Compound; Symmetry; Case; Theory; Result
Al₂Ga₂ZnPt; R3m; -; DFT-PBEsol; "length of lattice vector a 4.186 Å; c lattice constant 20.60 Å; D_calc 7.234 g/cc; avg. NN distance rNN 2.536 Å; minimum distance between any two atoms 2.483 Å"
Ti2C; Fd-3m; B substituting for C, 25% B; DFT (r2SCAN); "length of lattice vector a 8.691 Å; doped-site bond distance d_avg, averaged over the 6 nearest neighbours 2.162 Å; relative change in volume per atom 2.195 %"